Simulation summary

hexagonal Zr3Ti2Si3(10-11) in P6_3/mcm, hexagonal was studied in DFT (r2SCAN), where its work function equals 3.39 eV.